Computed values

The recoil ejection of Mg from the surface of MgO(100) surface without adsorbates (Mg sitting 0.04 Å below the top atom, 5-fold coordinated to substrate O, one run after a 12.64 eV kick straight out along the normal, lateral cell area 1.41 nm², 0 K) was studied in r2SCAN molecular dynamics, where its magnesium height increase Δh at 5.45 fs equals 0.54 Å, its magnesium height increase Δh at 11.26 fs equals 1.07 Å, its magnesium height increase Δh at 16.7 fs equals 1.52 Å, its magnesium height increase Δh at 24.54 fs equals 2.05 Å, its magnesium height increase Δh at 34.73 fs equals 2.57 Å and its magnesium height increase Δh at 45.5 fs equals 3.01 Å.